HSE06 hybrid DFT predicts that Ta3P5 (Cmcm) (+1.5% biaxial strain in the (010) plane) has a density of states within about 0.4 eV of the Fermi level of 0.421 states/eV per atom, an energy relative to the unstrained cell of 5.020 meV/atom and a mean in-plane stress, positive in tension of 2.828 GPa. rVV10 predicts that CoAl (P213) has a density of states within about 0.4 eV of the Fermi level of 0.914 states/eV per atom. r2SCAN meta-GGA gives trigonal FeMn2Pt9 (P-3m1, No. 164) a density of states within about 0.4 eV of the Fermi level of 0.630 states/eV per atom, a spin polarisation near the Fermi level of 10.16 %, a shear modulus (Hill average) of 94.16 GPa, a Young's modulus (Hill average) of 249.3 GPa, an elastic constant C11 of 380.7 GPa and an elastic constant C12 of 173.6 GPa. HSE06 hybrid DFT gives tetragonal Cs2F5Zn (P4/mmm, No. 123) a density of states within about 0.4 eV of the Fermi level of 0.421 states/eV per atom, a shear modulus (Hill average) of 11.11 GPa, a Young's modulus (Hill average) of 28.32 GPa, an elastic constant C11 of 34.02 GPa, an elastic constant C12 of 6.43 GPa and an elastic constant C13 of 15.58 GPa. BLYP gives orthorhombic BPd2 (Pnnm, No. 58) a density of states within about 0.4 eV of the Fermi level of 0.294 states/eV per atom. DFT-LDA gives cubic CoGaMnNb (F-43m, No. 216) a density of states within about 0.4 eV of the Fermi level of 0.648 states/eV per atom. HSE06 hybrid DFT predicts that triclinic MoO6Sr2W (P-1, No. 2) has a density of states within about 0.4 eV of the Fermi level of 0.300 states/eV per atom and a highest zone-centre vibration of the computed cell of 716.2 cm⁻¹. r2SCAN+SOC gives cubic Ge3Sb4 (Fd-3m, No. 227) a density of states within about 0.4 eV of the Fermi level of 0.641 states/eV per atom. GGA-PBEsol predicts that trigonal HfN3TiW (P-3m1, No. 164) (in the HfZrTiN3 lattice) has a density of states within about 0.4 eV of the Fermi level of 0.490 states/eV per atom. rMS-RPBEl predicts that tetragonal Al2Nb3TiW2 (I4mm, No. 107) has a density of states within about 0.4 eV of the Fermi level of 0.618 states/eV per atom and an energy of mixing from Ti2WAl and Nb2WAl in the P4/mmm structure of -19.71 meV/atom. r2SCAN+SOC gives tetragonal CGaSc2Zr (P4/mmm, No. 123) a density of states within about 0.4 eV of the Fermi level of 0.379 states/eV per atom. HSE06 hybrid DFT predicts that monoclinic AuSe4W (P2/m, No. 10) (in the CrAuSe4 lattice) has a density of states within about 0.4 eV of the Fermi level of 0.333 states/eV per atom. BLYP gives orthorhombic Al3Mo3Nb2TaTi3 (Cmm2, No. 35) a density of states within about 0.4 eV of the Fermi level of 0.624 states/eV per atom. SCAN predicts that trigonal C5GeSi5Sn (P3m1, No. 156) ((0001) plane strained biaxially by +1.6%, remaining dimensions unchanged) has a density of states within about 0.4 eV of the Fermi level of 0.097 states/eV per atom. TPSS predicts that cubic Co4HfV3 (Im-3m, No. 229) has a density of states within about 0.4 eV of the Fermi level of 0.952 states/eV per atom, a spin polarisation near the Fermi level of 71.67 % and a largest spin moment on one atom of 1.190 μB. GGA-PBEsol predicts that orthorhombic CdSc4Sn4Zn3 (Imm2, No. 44) has a density of states within about 0.4 eV of the Fermi level of 0.431 states/eV per atom. SG4 predicts that monoclinic Ca2PdZn2 (C2/m, No. 12) has a density of states within about 0.4 eV of the Fermi level of 0.530 states/eV per atom. HSEsol predicts that tetragonal Se3TeV8 (I4mm, No. 107) has a density of states within about 0.4 eV of the Fermi level of 0.577 states/eV per atom. optB88-vdW gives triclinic AgInSeTe (P1, No. 1) a density of states within about 0.4 eV of the Fermi level of 0.397 states/eV per atom. GAM gives monoclinic AgMnO2 (P2/c, No. 13) a density of states within about 0.4 eV of the Fermi level of 0.348 states/eV per atom and a largest spin moment on one atom of 3.132 μB. r2SCAN meta-GGA predicts that hexagonal N6NbTa5 (P-62m, No. 189) has a density of states within about 0.4 eV of the Fermi level of 0.166 states/eV per atom, a highest zone-centre vibration of the computed cell of 678.9 cm⁻¹ and an energy of mixing from NbN and TaN in the P63/mmc structure of -2.970 meV/atom. GGA-PBEsol gives orthorhombic Ag2Al7Cu2In (Fmm2, No. 42) a density of states within about 0.4 eV of the Fermi level of 0.285 states/eV per atom, a highest zone-centre vibration of the computed cell of 307.6 cm⁻¹ and an energy of mixing from AgCuIn4 and AgCuAl4 in the P4/mmm structure of 21.71 meV/atom. optB88-vdW gives tetragonal AlAu2Pt (I4/mcm, No. 140) a density of states within about 0.4 eV of the Fermi level of 0.371 states/eV per atom. GGA-PBEsol predicts that half-Heusler PtSbYb has a density of states within about 0.4 eV of the Fermi level of 5.560 states/eV per atom. MVS gives orthorhombic Fe9Si2Sn (Immm, No. 71) a density of states within about 0.4 eV of the Fermi level of 0.682 states/eV per atom, a spin polarisation near the Fermi level of -50.43 % and a largest spin moment on one atom of 2.732 μB. TM gives tetragonal InLaNSc2 (P4/mmm, No. 123) a density of states within about 0.4 eV of the Fermi level of 0.600 states/eV per atom. GGA-PBEsol gives tetragonal PScY (I4/mmm, No. 139) a density of states within about 0.4 eV of the Fermi level of 1.133 states/eV per atom. LAK predicts that trigonal C3GeMoTi (P3m1, No. 156) has a density of states within about 0.4 eV of the Fermi level of 0.155 states/eV per atom. HSE06 hybrid DFT predicts that monoclinic Co4Ni2Pt3 (C2/m, No. 12) has a density of states within about 0.4 eV of the Fermi level of 0.362 states/eV per atom, a spin polarisation near the Fermi level of -24.25 % and a largest spin moment on one atom of 2.224 μB. GGA-PBEsol predicts that Ba3InO (Pm-3m) has a density of states within about 0.4 eV of the Fermi level of 0.780 states/eV per atom. optB88-vdW predicts that hexagonal HfN6Nb2Zr3 (P-6m2, No. 187) has a density of states within about 0.4 eV of the Fermi level of 0.358 states/eV per atom. BEEF-vdW gives tetragonal Au2In8NiPd (I4/mmm, No. 139) a density of states within about 0.4 eV of the Fermi level of 0.429 states/eV per atom.